Computed values

When MgO (rocksalt, Fm-3m) is measured, the electron affinity is 0.85 eV (300 K).
Task: estimate the r2SCAN result for the (001) facet of periclase (MgO) (8.4 Å thick).
Answer: electron affinity 1.23 eV

Task: estimate the PW91 result for V2RuCoGe2 (vanadium ruthenium cobalt germanide) (space group No. 31).
Answer: density of states within about 0.4 eV of the Fermi level 1.007 states/eV per atom

Task: estimate the MACE-MPA-0 (machine-learned potential) result for monoclinic HfSnZrTiS$_8$ (space group P2/m, monoclinic) (remark: doubtful: it includes the strain energy of another functional's geometry).
Answer: formation energy -1.14 eV per atom

Task: estimate the PBE0@PBE result for monoclinic Li$_3$Ga$_2$AlS$_5$O (space group Cm, monoclinic).
Answer: theoretical band gap 3.27 eV

Task: estimate the Stillinger-Weber (force field) result for Cd4SSeTe2 (space group Cm).
Answer: bulk modulus 48 GPa

Q: What does revPBE+SOC give for tetragonal Al$_3$Sn (space group I4/mmm, tetragonal) (remark: doubtful: it includes the strain energy of another functional's geometry)?
A: The formation energy is 0.18 eV per atom.

Q: What does LDA give for ZrTiSi4 (space group Pmmn)?
A: The volume is 14.9 Å³ per atom.

Task: estimate the r2SCAN result for the (001) surface of rutile VO2 (space group P42/mnm) (4.2 Å film).
Answer: ionization energy 5.11 eV

Task: estimate the PBEsol result for a Sn$_{As}$ center in hexagonal KHgAs (space group P6$_3$/mmc, hexagonal) (doped with 12.5% tin).
Answer: lattice constant a 4.547 Å, lattice constant c 10.13 Å, mean distance from the doped site to its 3 nearest neighbours 2.707 Å and change in volume per atom 2.877 %

Task: estimate the HSE06@PBE result for monoclinic ordered MgSe$_{0.75}$Te$_{0.25}$ (space group Cm, monoclinic).
Answer: theoretical band gap 2.95 eV

Q: What does rVV10 give for an ultrathin sheet of tetragonal ZnI$_2$ (space group P4$_2$/nmc, tetragonal) (2 monolayers)?
A: The electron affinity is 3.77 eV.

Task: estimate the PBE result for a P$_{S}$ center (next to 3 Cd and 1 Mn) in trigonal Cd$_2$MnS$_3$ (space group P3m1, trigonal) (substitution level 1/12) (remark: not the ground state).
Answer: substitution energy 1.76 eV

Task: estimate the r2SCAN result for AlB2-type HfB$_2$ (11$\bar{2}$0) (10.9 Å thick).
Answer: surface energy 3.79 J/m²

Q: What does PBEsol give for a Cd$_{Hg}$ center (site 3 of 6) in trigonal ordered HgS$_{0.5}$Se$_{0.5}$ (space group P3m1, trigonal) (substitution level 1/18)?
A: The substitution energy is -0.86 eV.

Task: estimate the PBE+D3(BJ) result for orthorhombic BiSbS$_2$Br$_2$ (space group Pmn2$_1$, orthorhombic).
Answer: density 5.810 g/cm³, mean distance to the nearest neighbour 2.716 Å, lattice constant a 3.976 Å, lattice constant b 8.149 Å, lattice constant c 9.785 Å and mean distance from Sb to its 5 nearest neighbours 2.766 Å

Q: What does PBE+D3 give for monoclinic ordered SnS$_{1.5}$Te$_{0.25}$Se$_{0.25}$ (space group Cm, monoclinic)?
A: The hole mass (harmonic mean over directions) is 0.748 m_e.

Task: estimate the r2SCAN result for tetragonal NbSiAs (100) (space group P4/nmm, tetragonal) (5.3 Å thick).
Answer: work function 4.59 eV

Q: What does r2SCAN give for a W$_{Hf}$ center in tetragonal Hf$_2$GaSb$_3$ (space group P$\bar{4}$m2, tetragonal) (doped with 12.5% tungsten)?
A: The density of states within about 0.4 eV of the Fermi level is 0.322 states/eV per atom.

Task: estimate the PBE result for orthorhombic PdS$_2$ (010) (space group Pbca, orthorhombic) (5.6 Å thick).
Answer: electron affinity 4.81 eV

Q: What does LDA give for the (100) surface of matlockite PbFCl (space group P4/nmm) (6.0 Å film)?
A: The mean distance to the nearest neighbour is 2.560 Å, the distance between the film's outermost nuclei is 4.083 Å and the shortest distance between two atoms is 2.300 Å.

Q: What does SevenNet-l3i5 (machine-learned potential) give for monoclinic RuCoGeSi (space group P2$_1$, monoclinic) (remark: without LO-TO splitting)?
A: The highest zone-center phonon is 392 cm⁻¹.

Task: estimate the r2SCAN+D4 result for an ultrathin sheet of hexagonal ordered In$_{0.5}$Ga$_{0.5}$S (space group P6$_3$mc, hexagonal) (4 monolayers) (remark: doubtful).
Answer: electron affinity 5.54 eV

Task: estimate the PBEsol result for a neutral Vac$_{Ti}$ center in orthorhombic TiVO$_4$ (space group Cmmm, orthorhombic) (24-atom cell, chemical potentials of the pure elements).
Answer: formation energy 7.91 eV

Task: estimate the PBE result for a F$_{O}$ center (site 6 of 6) in trigonal ordered Mg$_{0.5}$Zn$_{0.5}$O (space group P3m1, trigonal) (substitution level 1/18) (remark: doubtful: it includes the strain energy of another functional's geometry).
Answer: substitution energy 0.18 eV